First-principles data

Within r2SCAN, vanadium at the In position in Ni3Sn-type Ni3In (25% V) is found to have a spin polarization P close to the Fermi level of -9.59 %, a total spin magnetic moment of the cell of 0.371 μB and a largest on-site spin moment of 0.197 μB.

Within HSE06, CaLaRh4In2 [No. 187] is found to have a density of states within about 0.2 eV of the Fermi energy of 0.353 states/eV per atom.

Bi3As5Te6 [Pm] was studied in PET-OMat-S+D3(BJ) (machine-learned potential), where its S-wave velocity of the polycrystalline material equals 1.728 km s⁻¹ and its Debye temperature from elastic constants equals 187.7 K.

ZrNb2C2 [Immm] was studied in rVV10, where its density of states within about 0.2 eV of the Fermi energy equals 0.323 states/eV per atom.

Si at the Ge position (SiGe) in Y4Ge2N [No. 139] (1 in 10) was studied in PBEsol, where its density of states within about 0.4 eV of the Fermi energy equals 0.600 states/eV per atom.

La2Rh2Pd [P4/mbm] was studied in r²SCAN-L (remark: doubtful: it includes the strain energy of another functional's geometry), where its formation energy equals -0.70 eV/atom.

Sb at the Te position (SbTe) in KNaCu2Te2 [No. 164] (1 in 8) was studied in PBEsol+D3(BJ) (remark: doubtful: it includes the strain energy of another functional's geometry), where its substitution energy E_sub equals 1.18 eV.

Within PBEsol, the (010) surface of CeCrS3 [Pnma] (5.6 Å film) is found to have a largest on-site spin moment of 2.795 μB, a density of states within about 0.2 eV of the Fermi energy of 1.408 states/eV per atom and a spin polarization P close to the Fermi level of 90.36 %.

the LiAg3Cl4 (100) surface [No. 121] (8.7 Å film) was studied in PBEsol, where its γ_surf equals 0.23 J/m^2.

Within r²SCAN+D3(BJ), a 2D sheet of Sb3Se4 [No. 12] (1 layer) is found to have a vacuum work function of 4.61 eV.

A neutral La-on-Mg antisite defect (LaMg) in BaMg2LaCo [No. 123] (30-atom cell) was studied in HSE06, where its density of states within about 0.4 eV of the Fermi energy equals 0.556 states/eV per atom.

The (110) surface of TiNb2C2 [C2/c] (4.4 Å film) was studied in HSE06, where its vacuum work function equals 3.09 eV.

Within r2SCAN, neutral O at an interstitial site (O(i)) in ScCu9Al2 [No. 12] (36-atom cell, from the pure elements) is found to have an E_f of -2.95 eV.

Within r2SCAN, the SrAgZn2In (100) surface [No. 44] (8.7 Å film) is found to have a γ_surf of 0.79 J/m^2.

P at the S position (PS) in Li2PbSnS2Se2 [No. 5] (1 in 8) was studied in HSE06, where its cell length a equals 10.69 Å, its unit-cell edge length b equals 6.880 Å, its cell parameter along the c axis equals 6.739 Å, its average of the 3 shortest interatomic distances from the doping site equals 2.584 Å and its relative change in mean atomic volume equals -0.028 %.

Within CAM-B3LYP, Sn3Si3N8 [No. 6] is found to have a calculated energy gap of 6.18 eV.